DFT results

Ba2Li2CS (P-6m2) / WC (remark: doubtful: it includes the strain energy of another functional's geometry) / formation energy per atom: -0.40 eV/atom
KLaRuO4 (I4mm), +1.5% biaxial strain in the (001) plane / revPBE / volume: 14.4 A^3/atom